Simulation summary

Calculations on GdAl3 (space group P63/mmc) with r2SCAN meta-GGA yield a shear modulus μ of 46.8 GPa and an E-modulus of 115 GPa.
With r2SCAN+U, we obtain for NiMoO(PO4) (space group C2/c) a V/N of 12 Å³ per atom.
Calculations on Cs2TiBi2 (space group Ibam) with GGA-PBE yield a V/N of 48 Å³ per atom.
Calculations on V2W2GeC3 (space group P-6m2) (NM calculation) with r2SCAN meta-GGA yield a density of 10.82 g/cm³, a cohesive energy E_c of 6.73 eV per atom and a Fermi-level density of states of 0.206 per eV per atom.
With GGA-PBE, we obtain for CeNiAl4 (space group Cmcm) a magnetization M of 0.0 μ_B/atom.
Calculations on EuZn (space group Pm-3m) with r2SCAN meta-GGA yield a shear modulus μ of 26.6 GPa and an E-modulus of 65 GPa.
Calculations on CrI2 (space group C2/m) with r2SCAN+rVV10 yield a ΔH_f of -0.6 eV per atom. In experiments on it, the formation enthalpy is -158.2 kJ/mol (monoclinic, 298 K).
With r2SCAN meta-GGA, we obtain for CsAuSb (space group Cmce) a density of 6.38 g/cm³, an energy relative to competing phases of -34 meV atom⁻¹ and a cohesive energy E_c of 2.78 eV per atom.